Computed values

At the HSE level, the Mn<sub>Al</sub> defect in alpha-aluminum oxide (R-3c, no. 167) (charge state +1, 3 unpaired electrons) shows a radial distance R of the 3 nearest O atoms from Mn of 1.86 Å, a radial force constant k<sub>r</sub> between Mn and each of its 3 nearest O neighbours of 9.1 eV/Å², an interatomic distance r between Mn and its 4th–6th closest O atoms of 1.92 Å and a bond-stretching force constant k between Mn and its 4th through 6th closest O atoms of 6.1 eV/Å².